Simulation summary

Sc4O5 [I4/m] was studied in r2SCAN, where its mean Bader charge (Sc) equals 1.84 e and its mean Bader charge (O) equals -1.47 e.

Within r2SCAN+rVV10 shifted to the HSE06 gap, Rb2Y2TeS3 [P3m1, #156] is found to have a refractive index at long wavelengths of 2.27, an electronic permittivity of 5.16, a refractive index at 589 nm of 2.45, a birefringence at long wavelengths of 0.107, a birefringence at 589 nm of 0.197 and an onset of direct absorption at 1 per μm of 2.68 eV.